Simulation summary

PBEsol+SOC predicts that Bi1 Fe1 Nb1 O6 Sr1 [R3] has a largest local magnetic moment (spin contribution) of 3.557 Bohr magnetons and a maximum absolute m$_{orb}$ over all atomic sites of 0.040 Bohr magnetons. HSE06 gives Y2Mn2Ga2Si [C2/m] (remark: doubtful: it includes the strain energy of another functional's geometry) an E$_f$ of 0.19 eV atom⁻¹. PBEsol gives the V-Al compound VAl$_4$ [I4/m] (remark: without LO-TO splitting) an ω$_{max}$(Γ) of 361 1/cm. r2SCAN gives Al1 As1 Ga6 Sb6 [R3m] (pressure: 2 GPa) a N(E) within ~0.4 eV of E$_F$ of 0.042 states/eV per atom. r2SCAN predicts that LiRuPb$_2$O$_6$ (lithium ruthenium lead oxide) [I4/m] has a volume of 12.0 A^3/atom. PBEsol predicts that La2Ni2Au [Cmmm] (-2.4% biaxial strain in the (001) plane) has a N(E) within ~0.2 eV of E$_F$ of 0.760 states/eV per atom, an E$_{strain}$ of 9.558 meV per atom and an average in-plane normal stress (+ tensile, − compressive) of -3.189 GPa. GFN1-xTB (tight binding) gives Pb7 Se4 Sn1 Te4 [Pm] (-1.6% (010) biaxial strain) a volume of 26.8 A^3/atom. mBJ gives Hg2 S6 Se1 Te1 Zn6 [Imm2] (+1.6% (001) biaxial strain) a calculated band-gap energy of 1.80 eV.